Simulation summary

LDA on r2SCAN+rVV10 geometries gives a free-standing (100) slab of antipolar orthorhombic (Pbca) Hf₀.₅Zr₀.₅O₂ with 6 cation layers (hkl referred to a 10.0×5.2×5.1 Å cell, Hf/Zr alternating planes, each face with 1 × (2 N for 3 O) per 27 Å²) (remark: not checked against measurements) a surface energy (mean of both faces, relative to the crystal and free NH3 and H2O at 0 K) of 5.07 J m⁻², a relative energy (references: monoclinic P21/c bulk, free NH₃ and free H₂O, 0 K) of 1424.6 meV per cation, a bulk energy of the parent phase with respect to monoclinic P21/c bulk of 26.8 meV per cation and an absolute value of the vacuum-level discontinuity across the film of 1.23 eV.